crystal & symmetry & system & method & remark & formation energy [eV] \\
\hline
HgZn4Se2Te3 & Cm & neutral H interstitial, 30-atom cell, from the pure elements & DFT-PBEsol & - & 1.26 \\
GaRhV$_6$ & Pm-3, cubic & neutral missing Rh atom (Va$_\text{Rh}$), 32 atoms per supercell, pure elements as reference & r²SCAN+SOC & - & 4.77 \\
AgCu$_4$Ti$_3$ & Pmm2, orthorhombic & neutral missing Ag atom (V$_\text{Ag}$), 32 atoms per supercell, pure elements as reference & DFT (r2SCAN) & - & 1.02 \\
Ba$_4$S$_2$Sb & P2$_1$/m, monoclinic & neutral H interstitial defect (H$_\text{i}$), 28 atoms per supercell, pure elements as reference & DFT (LDA) & doubtful: it includes the strain energy of another functional's geometry & -1.50 \\